Computed values

According to AMSET (on r2SCAN's bands), Ge4SiSe6 in Cc has an electron mobility in the photodiode of 9.4 cm2/V·s and a photodiode hole mobility μh of 9.9 cm2/V·s.
According to AMSET (on r2SCAN's bands), NaLiTe in Pnma has an electron mobility in the photodiode of 27.0 cm2/V·s and a photodiode hole mobility μh of 13.9 cm2/V·s.
According to AMSET (on r2SCAN's bands), defect chalcopyrite HgIn2Te4 (wavelength: 670, thickness: 2500, diameter: 30, bias: 5, gap: HSE06, bands: semilocal, hole mobility: 15, shift: 0.8) (remark: with an input set by hand) has an electron mobility in the photodiode of 588.5 cm2/V·s.
At the AMSET (on r2SCAN's bands) level, La3BiS6 in R-3 (wavelength: 405, thickness: 500, diameter: 20, bias: 1.2, gap: HSE06, bands: semilocal, shift: 0.39) (remark: with an input set by hand) shows an electron mobility in the photodiode of 8.0 cm2/V·s and a photodiode hole mobility μh of 6.5 cm2/V·s.
According to AMSET (on r2SCAN's bands), Na2Zn2O3 in P2_1/c has an electron mobility in the photodiode of 43.3 cm2/V·s and a photodiode hole mobility μh of 5.1 cm2/V·s.
At the AMSET (on r2SCAN's bands) level, orthorhombic LaScO3 in Pnma shows an electron mobility in the photodiode of 14.2 cm2/V·s and a photodiode hole mobility μh of 4.5 cm2/V·s.
At the AMSET (on r2SCAN's bands) level, Hg3MoO6 in P-1 shows an electron mobility in the photodiode of 11.7 cm2/V·s and a photodiode hole mobility μh of 1.7 cm2/V·s.
According to AMSET (on r2SCAN's bands), In2Sn3S7 in P2_1/m has an electron mobility in the photodiode of 20.1 cm2/V·s and a photodiode hole mobility μh of 15.6 cm2/V·s.
According to AMSET (on r2SCAN's bands), rhombohedral cadmium metastannate has an electron mobility in the photodiode of 244.8 cm2/V·s and a photodiode hole mobility μh of 4.8 cm2/V·s.
At the AMSET (on r2SCAN's bands) level, Na2Ge2S5 in Cmcm shows an electron mobility in the photodiode of 6.2 cm2/V·s and a photodiode hole mobility μh of 2.7 cm2/V·s.